Simulation summary

α-cristobalite SiO2(101) surface with 4.9 single silanol groups per nm², N atom (in C4H13N2Si; bonded to 2 C and Si) of the adsorbed product of the step O-H* + SiH(NMe2)3 → O-SiH(NMe2)2* + HNMe2, adsorbate coverage of 0.61 per nm² | PBEsol ΔSCF on r2SCAN+rVV10 geometries (remark: its lab check passed, but had no case like this; the product may have lower forms) | N 1s XPS binding energy referred to the vacuum level of the surface before adsorption and calibrated to a single measured peak: 404.38 eV
amorphous Si3N4 with 4.3 NH2 and 4.3 NH per nm², surface N atom (bonded to 2 H and Si, and to Al of the adsorbate; 0.9 Å below the adsorbate-free surface's top heavy atom) beside intact adsorbed AlMe2(OiPr), coverage 0.86 per nm² | HSE06 ΔSCF on r2SCAN+rVV10 geometries (remark: its lab check passed, but had no case like this; one small patch, and a learned potential made the glass; the surface is metastable, as it has a lower form) | N 1s XPS binding energy referred to the vacuum level of the surface before adsorption and calibrated to a single measured peak: 403.46 eV | N 1s binding energy shift relative to the substrate peak: 2.39 eV